Simulation summary

Sc4As3Te in P63/mmc, P_As defect (site 1 of 2), 1 in 18 by r2SCAN meta-GGA => lattice constant a 3.934 Å, lattice constant c 25.77 Å, mean distance from the doped site to its 6 nearest neighbours 2.678 Å, change in volume per atom -0.338 %